DFT results

r²SCAN+rVV10 gives the band of the Hf-N stretch of N bonded to two C and Hf (mixed with the rock of CH3 bonded to N; symmetric N-C stretch of CH3 bonded to N; the higher in wavenumber of 2 such; one mode per cell) at the reacting site before the step O-Hf(C5H5)(NMe2)2* → O-HfH(C5H5)(NMe2)* + MeN=CH2 (earlier: HfCp(NMe2)3 binds at O-H and loses NMe2 as HNMe2) on α-cristobalite SiO2(101) surface with 4.9 single silanol groups per nm² (1.6 nm² per periodic cell) an avg. bond length (stretching bonds) of 2.011 Å, an interatomic force constant along the bond axis, from the Cartesian Hessian of 19.5 eV/Å² and a proportion of the band due to the named motion of 42 %.